Computed values

DFT (PBEsol) run on Zn at the (11-24)[1-100] symmetric tilt grain boundary of hcp Ru, one solute atom per 0.65 nm² (remark: the same calculation in r2SCAN missed its lab check) finished: solute segregation energy to the lowest-energy site from a substitutional site in bulk Ru (negative if bound) = -0.75 eV